First-principles data

1. adsorbed PF3 on the (111) surface of iridium, simulation cell of 1.03 nm² in the surface plane: r²SCAN+rVV10//rev-vdW-DF2 (remark: at best metastable in rev-vdW-DF2; a forced packing, past saturation) mean adsorption energy per adsorbate at 7.8 per nm² (negative values mean binding) -0.77 eV
2. H-transfer step from adsorbed AlHCl2 to the Mo(110) surface, AlHCl2* → AlCl2* + H*: rev-vdW-DF2 Al–H distance in the transition state, breaking bond 2.11 Å, modulus of the imaginary harmonic frequency of the transition structure on a rigid slab 574 1/cm, q_Bader(ads) at the TS -0.32 e, ZPE correction to the forward barrier -0.06 eV
3. VSi2 (vanadium disilicide) (P6222, no. 180), freestanding 0.46-nm-diameter nanowire oriented along the [2-1-10] direction, 6-atom V2Si4 repeat unit: DFT (r2SCAN) fraction of bulk bonds broken in the ideal cut (bond cutoff 2.99 Å) 53 %, undercoordinated atom fraction (as cut, before relaxation) 100 %
4. initially bare Cu(110), after adsorbing 2.8 Br per nm², reaction Br(g) → Br(surface), 0.72 nm² cell: rev-vdW-DF2//r²SCAN+rVV10 (remark: r2SCAN+rVV10 missed its lab check) cumulative average reaction energy up to this coverage, starting from zero -3.27 eV
5. hydroxylated α-Al2O3(0001) slab carrying 15.3 bridging OH groups per square nanometer of surface, surface O atom (bonded to 2 Al, and to B of the adsorbate; 0.1 Å above the adsorbate-free surface's top heavy atom; one of 2 alike) beside the adsorbed product of the step O-H* + O-BCl2* → (O)2BCl* + HCl (earlier: BCl3 binds at O-H and loses Cl as HCl), at a coverage of 0.73/nm²: HSE06 ΔSCF on r²SCAN+rVV10 geometries (remark: its lab check passed, but had no case like this; the product may have lower forms) O 1s XPS peak position on a binding-energy scale zeroed at the adsorbate-free surface's vacuum level and calibrated with one measured line 535.43 eV, ΔBE(O 1s) vs. the substrate peak 1.28 eV
6. gas-phase reaction Cu4Cl4 → 4 CuCl: ωB97M-V//PBE0-D3(BJ) (remark: not checked against measurements) heat of dissociation at 298 K 724.7 kJ/mol
7. Si2CN4 (Aea2), Sb on Si's site: DD-RSH-CAM (remark: this charge state isn't settled) distance between Sb and its nearest neighbor N in the -3 charge state 1.99 Å, off-center displacement of Sb (charge state -3) 0.86 Å
8. amorphous InGaZnO4 with 6.9 OH per nm², surface O atom (bonded to Ga and In, and to Zn of the adsorbate; 2.2 Å below the adsorbate-free surface's top heavy atom) beside intact adsorbed ZnCl2, coverage 0.86 per nm²: r²SCAN on r²SCAN+rVV10 geometries (remark: one small patch, and a learned potential made the glass; the surface is metastable, as it has a lower form; a bond of the surface opens) ground-state partial charge on O from Bader analysis -1.25 e, Bader charge of O with the core hole (hole charge included) -0.78 e
9. clean (110) surface of tungsten, reaction [C2H3O2]* + Ru(tmm)(CO)3 → [C2H3O2]Ru(tmm)(CO)2* + CO (Ru(tmm)(CO)3 = tricarbonyl(trimethylenemethane)ruthenium) at a full inhibitor layer of acetic acid (bound by AcOH → C2H3O2* + ½ H2; 7.4 per nm²), lateral cell area: 1.48 nm²: r²SCAN+rVV10 (remark: not checked against measurements) reaction energy with the products still adsorbed, referenced to the separated reactants 0.74 eV, net reaction energy with reactants and products at infinite separation 0.87 eV
10. isolated neutral Ni–Sn diatomic system, most stable electronic state found: scalar-relativistic r²SCAN highest occupied orbital eigenvalue εH at 2.2 Å -4.43 eV
11. amorphous Si4O5N2 network, one CH4 molecule, guest in the most stable position of one cell, its centre 3.24 Å from the nearest atom of the empty glass, nearest guest–host pair H–O at 2.46 Å: r²SCAN+rVV10 (remark: not checked against measurements; a learned potential made the glass) binding energy of the dissolved species in the host (free gas as zero, negative if bound) -0.32 eV, ZPE correction to the solution energy 0.05 eV
12. Zr-doped polar orthorhombic (Pca2_1) HfO2 with Zr on 25% of cation sites, the dopants filling adjacent cation planes normal to the polar phase's c axis in turn, shift-across path via Pbcm (O crosses the cation planes), homogeneous reversal, Hf24Zr8O64 cell, zero stress: r²SCAN+rVV10 (remark: not checked against measurements) energy barrier to polarisation reversal, ΔEb 158.2 meV per formula unit, relative energy of the reversed state (initial state = 0, dopants not redistributed) 0.0 meV per formula unit, half of the polarisation reversal 2P_s along the c-axis 67.8 μC/cm²
13. Si-terminated bare CoSi2(111) surface (outermost trilayer Si-Co-Si), surface Co atom (bonded to 7 Si, and to O of the adsorbate; 0.5 Å below the adsorbate-free surface's top heavy atom) beside intact adsorbed OH, at a coverage of 0.91/nm²: r²SCAN ΔSCF on r²SCAN+rVV10 geometries (remark: its lab check passed, but had no case like this) ΔBE(Co 2p3/2) vs. the substrate peak -0.34 eV, initial-state Co 2p3/2 chemical shift referenced to the substrate signal -0.11 eV, Co 2p3/2 core-level shift from the substrate line (final-state part only) -0.23 eV
14. gaseous Ru(EtCp)⁻, triplet, anion of: (ethylcyclopentadienyl)ruthenium: PBE0-D3(BJ)//ωB97X-D3(BJ) (remark: the singlet is spin-contaminated, so the true gap is probably about twice this; a ground state's spin is unsure) E(singlet) − E(triplet) 0.23 eV
15. a-HfO2 (6.7 OH/nm²), reaction Hf(NMe2)4 → HfC8H24N4(H)* (in which the surface's O-H bond parts, with what it took from the surface in brackets; Hf(NMe2)4 = tetrakis(dimethylamido)hafnium) at a full inhibitor layer of ethanethiol (bound by EtSH + OH* → C2H5S* + H2O; 3.3 per nm²), lateral cell area: 1.19 nm²: r²SCAN+rVV10 (remark: not checked against measurements; an unconfirmed saddle; one patch of a glass that a learned potential made) transition-state energy relative to the separated reactants -0.70 eV, barrier height measured from the adsorbed state 0.17 eV, ΔETS, inhibited minus uninhibited surface, each at its best site 1.75 eV
16. hydroxylated monoclinic ZrO2(-111) with 4.5 bridging OH nm⁻², bis(ethylcyclopentadienyl)ruthenium adsorbed on a full inhibitor layer of (dimethylamino)trimethylsilane (bound by SiMe3(NMe2) + H* → SiC3H9* + C2H7N; 3.0 per nm²), less one molecule per cell,, lateral cell area: 1.33 nm²: optB88-vdW//r²SCAN+rVV10 (remark: not checked against measurements) ΔE_ads for the molecularly adsorbed state (negative = stable) -1.20 eV
17. β-trisilicon tetranitride (P63/m, no. 176), defect pair of a Ge atom occupying a Si lattice site and a B atom occupying a Si lattice site, charge -1, atom: Ge with 4 N at 1.81 to 1.86 Å, part of the defect: r²SCAN ΔSCF (remark: such values missed their lab check) Ge 2p core-level shift with respect to Ge_Si in the 0 charge state -0.64 eV, initial-state contribution to the Ge 2p core-level shift relative to substitutional Ge on the Si site in charge state 0 -0.62 eV, final-state contribution to the Ge 2p core-level shift relative to Ge on the Si site in charge state 0 -0.02 eV
18. vapor-phase conversion of IrCl(CO)3 and Al(CH3)3 into Ir(CH3)(CO)3 and Al(CH3)2Cl by exchange of ligands: ωB97M-V on a saddle from the learned potential OrbMol-v2 (remark: not checked against measurements; DFT didn't confirm this saddle) saddle-point electronic energy on the singlet PES relative to the reactant asymptote -35.8 kJ/mol
19. cod/Pt(111), 1.69 nm² cell, cod: 1,5-cyclooctadiene: rev-vdW-DF2 work function at a coverage of 0.6 per nm² 5.01 eV, mean Bader charge per adsorbate at 0.6 per nm² 0.18 e, work function at a coverage of 1.2 per nm² 4.42 eV, mean Bader charge per adsorbate at 1.2 per nm² 0.09 e, work function at a coverage of 1.8 per nm² 4.02 eV, mean Bader charge per adsorbate at 1.8 per nm² 0.02 e
20. aqueous half-reaction [MoOF5]⁻ + e⁻ ⇌ [MoOF5]²⁻: r²SCAN-D4/SMD//B3LYP-D4 with no outer waters and a literature proton hydration energy (remark: the same calculation in ωB97M-V/SMD missed its lab check; the method's mean absolute error on like measurements is 0.26 V) standard electrode potential relative to the standard hydrogen electrode (SHE) 0.10 V
21. amorphous SiO2 with 4.1 OH per nm², reaction O-H* + MoCl5 → O-MoCl4* + HCl at a full inhibitor layer of butyltrihydroxysilane (bound by Si(nBu)(OH)3 + H* → SiC4H11O2* + H2O; 2.8 per nm²), less one molecule per cell,, 1.45 nm² cell, gas at 10 Pa: transition-state theory on rev-vdW-DF2//r²SCAN+rVV10 (remark: not checked against measurements; one patch of a glass that a learned potential made; the slab has a lower form; with estimated vibrations) log10(k/s⁻¹) from the adsorbed state at 400 °C 3.5
22. pristine (0001) facet of Co, ordered monolayer of the amine C8H19N (R-NH2 → RNH2*, R = octyl): r²SCAN+rVV10 on rev-vdW-DF2 geometries (remark: this kind of calculation missed its lab check) molecular areal density of lowest energy per molecule (candidates 3.81, 4.76 and 5.44) 3.81 molecules/nm²
23. 4H-SiC (P63mc), In on C's site, 4H polytype, hexagonal (h) C site, charge +2, 3 unpaired electrons, no free-carrier scattering, 1e20 defects/cm³, averaged over directions: r²SCAN + T-matrix and Boltzmann transport (remark: this method missed its lab check on dopants that give free carriers; the defect's scattering is probably a little low; leaves out scattering by the defect's spin or reorientation) lattice thermal conductivity at 300 K with defect scattering from force-constant changes only 214 W/mK
24. P42/nmc-phase Hf0.5Zr0.5O2 (tetragonal), in-plane cell vectors of the polar phase's (101) plane scaled by +1% biaxial strain, own orientation of lowest energy, one special quasi-random Hf16Zr16O64 cell: HSE06 on r²SCAN+rVV10 geometries (remark: not checked against measurements) computed VBM–CBM gap 5.94 eV
25. electron-impact fragmentation of CuFCl gas into the cation CuCl⁺ and the atomic anion F⁻: ωB97M-V//ωB97X-D3(BJ) (remark: not checked against measurements) Eth (thermochemical, 0 K) 10.02 eV
26. cleavage of chlorine from surface-bound SiBrCl, with SiBr and Cl both staying adsorbed, on NbSi2(10-12) terminated by silicon: harmonic transition-state theory on rev-vdW-DF2 (remark: this method missed its lab check on barriers) log10 of the rate constant of the forward reaction in s⁻¹ at 200 °C 10.0, log10 of the rate constant of the forward reaction in s⁻¹ at 300 °C 10.4, log10 of the rate constant of the forward reaction in s⁻¹ at 400 °C 10.7, log10 of the reverse rate constant in s⁻¹ at 300 °C, per site at unit coverages 3.0
27. atomic Si adsorbed on Si-terminated IrSi(011) (axes b < a < c): RPBE//rev-vdW-DF2 (remark: the same calculation in rev-vdW-DF2 missed its lab check) formation energy referenced to gas-phase SiH4 and H2 -0.52 eV
28. Ru(CH3C(CH)C(CH2)CH3)(CO)3 adsorbed on Ru/Si-terminated CsCl-type RuSi(110): rev-vdW-DF2 (remark: this method missed its lab check) formation energy relative to Ru(s), CH4(g), H2O(g) and H2(g) 9.62 eV
29. dissociative attachment process e + OsO2F → O⁻ + OsOF in the gas phase: CCSD(T)//ωB97X-D3(BJ) (remark: not checked against measurements; some of this molecule's thresholds have a large triples correction) Eth (thermochemical, 0 K) 4.69 eV
30. amorphous phase of In-Ga-Zn-O with 3:2:1 cation stoichiometry, In atom (neighbours O at 2.04, 2.07, 2.14 and 2.14 Å; H at 2.43 Å; nearest metal Ga at 3.25 Å; 2.43 Å from the defect) at interstitial H (charge 0; as H on metal; nearest metals Ga at 1.9 Å, In at 2.4 Å, In at 2.5 Å, In at 2.6 Å and Ga at 2.9 Å): LAK on r²SCAN geometries (remark: a learned potential made the glass; the isotropic part lacks core polarization; this form is never the stable one in HSE06) A_iso(¹¹⁵In) -121 MHz, principal hyperfine parameter Aii of ¹¹⁵In (smallest in magnitude) -119 MHz, intermediate-magnitude principal value of the ¹¹⁵In hyperfine tensor -121 MHz, principal hyperfine parameter Aii of ¹¹⁵In (largest in magnitude) -122 MHz
31. gaseous Si(O)H(OH), name: hydrido(hydroxo)oxosilicon: binary-encounter-Bethe (BEB) theory on Hartree-Fock orbitals with an ωB97M-V threshold (remark: not checked against measurements) ⟨σ_ion v⟩ for Maxwellian electrons at kT_e = 2 eV 1e-16 m³/s, ⟨σ_ion v⟩ for Maxwellian electrons at kT_e = 3 eV 9.3e-16 m³/s, ⟨σ_ion v⟩ for Maxwellian electrons at kT_e = 5 eV 6.8e-15 m³/s, ⟨σ_ion v⟩ for Maxwellian electrons at kT_e = 10 eV 3.8e-14 m³/s
32. amorphous Si2N2O with one added Sb atom, ground-state site in each structural model, averaged over models: DFT (r2SCAN) (remark: not checked against measurements; a learned potential made the glass; the guest binds to a flaw of the glass in some cells) (2+/+) thermodynamic transition level above the valence band edge 0.51 eV, (+/0) thermodynamic transition level above the valence band edge 1.66 eV, (0/-) thermodynamic transition level above the valence band edge 2.09 eV